DFT results

When interstitial N in beta-Ga2O3 [C2/m] (net spin 1 μB at charge +2 and 2 μB at charge +1, in a metastable form at charge +2) is calculated with DD-r2SCAN, the mass-weighted displacement ΔQ between the charge states (+2/+1) is 5.70 amu^½ Å and the largest displacement of an atom between the charge states (+2/+1) is 0.59 Å. When the aqueous cleavage of the Si-O bond of Si(CH3)-O at a corner of the cage Si4O6, whose other corners bear H (a cluster model of a low-k organosilicate) by F⁻ (3 further explicit waters, etchant at 1 mol/L, associative path) is calculated with PBE0-D3(BJ)/SMD//B3LYP-D4 (remark: this method missed its lab check), the Gibbs energy of the reactant complex relative to the separated reactants (25 °C) is 37.7 kJ/mol, the Gibbs energy of the first transition state relative to the separated reactants (Si-F forms, 25 °C) is 49.1 kJ/mol, the Gibbs energy of the intermediate relative to the separated reactants (adduct, 25 °C) is 31.0 kJ/mol, the Gibbs energy of the second transition state relative to the separated reactants (Si-O breaks, 25 °C) is 39.7 kJ/mol and the Gibbs energy of the product complex relative to the separated reactants (25 °C) is -24.6 kJ/mol. We ran DFT-r2SCAN on cleavage fracture on a (111) plane decorated with S_Cu substitutional defects in Cu [Fm$\bar{3}$m, cubic] (4.52 S per nm² or 1 per 4 primitive cells of the plane, neutral cell, cut between atomic planes 2.06 Å apart, with S on the relaxed surface after cleaving) and found that its Bader charge of S is -0.74 e, its shortest S-Cu distance is 2.525 Å and its height of S above the outermost host atom is 0.32 Å. When La$_5$Ru$_3$Al$_2$ [I2$_1$3, cubic] (r2SCAN structure) is calculated with LAK, the mean Fermi velocity is 2.56 ×10⁵ m/s. When a Cl atom (bonded to W, and to Al of the surface; one of 4 alike) of intact adsorbed WCl5 on bare, unpassivated (110) NiAl (coverage 1.08 per nm²) is calculated with r2SCAN ΔSCF on r2SCAN+rVV10 geometries (remark: its lab check passed, but had no case like this; may include a change of magnetic state), the core-level Cl 2p3/2 binding energy (from the Fermi level, calibrated to one measured line) is 198.68 eV. When a Ga atom (bonded to 4 O; 3.69 Å from the defect) at interstitial H (charge -1; as H on metal; nearest metals Zn at 1.7 Å, In at 1.9 Å, In at 3.0 Å, In at 3.3 Å and Ga at 3.4 Å) in amorphous indium gallium zinc oxide with an atomic ratio of In:Ga:Zn = 3:1:1 is calculated with DFT-r2SCAN (remark: not checked against measurements; a learned potential made the glass; usually not the lowest form at this charge; without the cell's charged background, about 0.2 eV higher per unit of positive charge; with the core hole its sign may differ), the initial-state Ga 1s binding-energy shift (relative to its element's mean in the defect-free film) is 0.16 eV and the initial-state Ga 1s binding-energy shift (relative to the same atom without the defect) is 0.04 eV. We ran r2SCAN on r2SCAN+rVV10 geometries on a surface Pd atom (bonded to 9 Pd, and to N of the adsorbate; 0.1 Å above the adsorbate-free surface's top heavy atom; one of 2 alike) beside the adsorbed product of the step SiMe3(NMe2) → SiMe3* + NMe2* on uncovered (111) face of palladium (coverage 0.95 per nm²) (remark: the product may have lower forms) and found that its Bader charge of Pd (ground state) is 0.14 e and its Bader charge of Pd (with the core hole, counting its charge) is 0.27 e. When rock salt-type Al$_{0.83}$Sc$_{0.17}$N:Lu (4.17% of cations) (stress-free, one quasi-random Al38Sc8Lu2N48 cell) is calculated with DFT-PBEsol (remark: the same calculation in r2SCAN+rVV10 missed its lab check), the energy relative to the wurtzite phase is 136.2 meV per formula unit. When an H atom (neighbours Ga at 1.73 Å (which has 3 O), Zn at 1.83 Å (3 O), Ga at 2.13 Å (4 O); nearest O at 2.46 and 2.62 Å; H at 1.77 Å) at an O vacancy holding two H (charge +1; as two H on metals; the missing O was bonded to 2 Ga and 1 Zn; nearest metals Zn at 1.8 Å, Ga at 1.9 Å, Ga at 2.2 Å, Ga at 3.0 Å and Ga at 3.3 Å) in gallium zinc oxide (amorphous, 2 Ga per 1 Zn) is calculated with LAK on r2SCAN geometries (remark: a learned potential made the glass; the structure isn't a minimum in HSE06; this form is never the stable one in HSE06), the net s spin on the atom (in its PAW sphere) is 0.118 electrons. When Zn replacing Si at the (011) twin boundary of C54-type TiSi$_2$ (3.53 solute atoms per nm², with a the shortest axis and c the longest) is calculated with DFT-r2SCAN, the shortest Zn-Si distance is 2.35 Å, the shortest Zn-Ti distance is 2.55 Å, the Bader charge of the Zn solute is -0.25 e and the expansion normal to the boundary, relative to the clean one is 0.07 Å. When a single gas-phase pair of neutral V and Sr atoms (lowest electronic state found, head-on collision, by centre-of-mass energy) is calculated with scalar-relativistic ωB97M-V (remark: not checked against measurements), the distance of closest approach (at 1 eV) is 2.233 Å, the distance of closest approach (at 3 eV) is 1.920 Å, the distance of closest approach (at 10 eV) is 1.610 Å, the distance of closest approach (at 30 eV) is 1.336 Å, the distance of closest approach (at 100 eV) is 1.051 Å and the distance of closest approach (at 300 eV) is 0.810 Å. When nitrogen at a Σ5 coincidence-site-lattice symmetric tilt boundary in fcc Ir, (210) plane and [001] tilt axis (interstitial, 6.05 solute atoms per nm²) is calculated with PBEsol with spin–orbit coupling + Landauer transport (remark: the same calculation in r2SCAN missed its lab check on pure metals' clean boundaries), the specific resistance added to the clean boundary's is 0.241 fΩ m², the specific resistance is 0.739 fΩ m², the mean electron reflection probability is 59.1 % and the Landauer conductance per area is 0.7999 ×10¹⁵ S/m². We ran HSE06 ΔSCF on r2SCAN+rVV10 geometries on an F atom (bonded to 2 Ti of the surface) of reacted F2 (split into 2 × F (on Ti)) on pristine (101) facet of anatase TiO$_2$ (coverage 0.86 per nm²) (remark: its lab check passed, but had no case like this; other products may be lower) and found that its core-level F 1s binding energy (from the vacuum level of the adsorbate-free surface, calibrated to one measured line) is 690.28 eV. We ran rev-vdW-DF2 on an ordered monolayer of the carboxylic acid C19H38O2 (R-COOH → RCOO* + ½ H2, R = octadecyl) on clean Au(111) single-crystal surface (5.49 molecules per nm², 2 per cell) (remark: this kind of calculation missed its lab check; such tilts were far too large; without the herringbone reconstruction) and found that its mean tilt of the tails from the surface normal is 28 degrees. When La on Al's site in α-Al2O3 [R-3c] is calculated with DD-RSH-CAM (remark: less sure for a partly filled d or f shell; the host's gap may be too wide), the transition level above valence band (+4/+2) is 0.79 eV and the transition level below conduction band (+4/+2) is 9.19 eV. We ran ωB97M-V//ωB97X-D3(BJ) on the gas-phase ion-pair formation e⁻ + WO2Et2 → W(O)Et2⁺ (rearranged) + O⁻ + e⁻ (remark: not checked against measurements) and found that its thermochemical threshold energy at 0 K is 12.53 eV. When a wurtzite GaN(0001) capacitor with short-circuited Au(111) electrodes (8 cation planes thick, fcc Au strained to fit the film, abrupt single-domain model, at the interface that the polarization points toward) is calculated with r2SCAN+rVV10 (remark: not checked against measurements), the distance from the film's outermost cations to the electrode's first plane is 2.39 Å, the buckling of the electrode's first plane is 0.15 Å, the Bader charge of the nearer half of the electrode is -3.17 e/nm², the mean Bader charge of the film's outermost N is -1.57 e and the greatest height of the film's N beyond its outermost cations is -0.65 Å. When a surface Mo atom (bonded to 10 Mo, and to 2 C of the adsorbate; level with the adsorbate-free surface's top heavy atom) beside the adsorbed product of the step Mo(CO)6 → Mo(CO)5* + CO* on uncovered (110) face of molybdenum (coverage 0.89 per nm²) is calculated with PBEsol ΔSCF on r2SCAN+rVV10 geometries (remark: its lab check passed, but had no case like this; the product may have lower forms), the core-level Mo 3d5/2 binding energy (from the Fermi level, calibrated to one measured line) is 227.57 eV and the core-level Mo 3d5/2 binding-energy shift (relative to the substrate's own line) is -0.33 eV. When neutral Si–O bond hydrolysis in Si(OSiH$_3$)$_2$Cl–OSiH$_3$ (SiO$_2$ cluster model) in water (3 further explicit waters, in pure water, associative path) is calculated with ωB97M-V/SMD//B3LYP-D4 (remark: this method missed its lab check), the Gibbs energy barrier at 25 °C (largest rise from the reactants or any minimum reached first) is 67.0 kJ/mol and the log10 of the Eyring rate per bond in s⁻¹ (25 °C, in pure water) is 1.1. We ran PBE0-D3(BJ)//ωB97X-D3(BJ) on gaseous LaCl (name: lanthanum monochloride) (remark: a ground state's spin is unsure; not a one-electron transition, so may not be a spectrum's first strong band) and found that its vertical ionization energy is 5.70 eV. We ran G0W0 from r2SCAN + r2SCAN+rVV10 relaxation energies on the N interstitial in 2H-MoSe$_2$ [P6$_3$/mmc, hexagonal] (remark: not converged with the cell's size; a lower state may be missing; not checked against measurements) and found that its transition level above valence band (+1/0) is 0.17 eV. When an O atom (bonded to 3 In and 1 Zn; 3.10 Å from the defect) at an O vacancy holding two H (charge +2; as one H on metal and a hydroxyl; the missing O was bonded to 1 In and 3 Zn; nearest metals Zn at 1.9 Å, Zn at 1.9 Å, In at 2.4 Å, Zn at 2.5 Å and Zn at 3.0 Å) in indium zinc oxide (amorphous, 1 In per 3 Zn) is calculated with DFT-r2SCAN (remark: such values missed their lab check; a learned potential made the glass), the quadrupole coupling C_Q of ¹⁷O is -2.33 MHz and the field-gradient asymmetry η is 0.32. We ran harmonic transition-state theory on RPBE//rev-vdW-DF2 on the reaction SiCl* → Cl* + Si* on Si-terminated tetragonal MoSi2(112) precovered with 4.8 Si per nm² (1.24 nm² cell) (remark: an adsorbed state may be short-lived; the barrier may be far too high, as the path may not begin at the reactant's lowest pose; the surface itself rearranges; a lower path, on which other bonds change too, may exist) and found that its log10 of the backward rate constant in s⁻¹ (300 °C, per site at unit coverages) is 1.5. When a 4-atom Rh cluster on the bare m-HfO$_2$($\bar{1}$11) surface (lowest form found, unreacted with the surface) is calculated with rev-vdW-DF2 (remark: the same calculation in r2SCAN+rVV10 missed its lab check; rests on an intact structure that is metastable against reacting with the surface), the binding energy per atom against isolated adatoms (positive if bound) is 1.16 eV and the energy to detach one atom as an isolated adatom is 2.27 eV.